r2SCAN+rVV10 shifted to the HSE06 gap run on C₉H₁₀Br₂O (#2) finished: refractive index in the long-wavelength limit = 1.80, optical dielectric constant = 3.23, optical constant n at 589 nm = 1.85, optical birefringence (λ → ∞) = 0.241, birefringence at a wavelength of 589 nm = 0.289, V-number = 21